ZrHf₃O₈ (space group P1, triclinic) was studied in GGA-PBEsol, where its volumetric mass density equals 9.183 g cm⁻³, its average nearest-neighbour interatomic distance equals 2.069 angstrom, its unit-cell edge length a equals 5.091 angstrom, its cell parameter along the b axis equals 5.172 angstrom, its lattice parameter c equals 5.258 angstrom and its average nearest-neighbor distance around Hf (CN = 7) equals 2.132 angstrom.